Calculated properties

When an unsupported 6-cation-layer Hf0.5Zr0.5O2 (001) slab cleaved from the monoclinic P21/c phase (Hf and Zr alternating by plane, 2×1 in-plane cell, bare surfaces, substitutional Be on Hf (1) and O vacancies (1) per 53 Å² cell, dopants in the outermost cation layer at the face with the lower undoped vacuum level) is calculated with PBEsol on r2SCAN+rVV10 geometries (remark: the same calculation in r2SCAN+rVV10 missed its lab check), the segregation energy of beryllium relative to the middle of the film, negative if favourable is -1.822 eV per Be.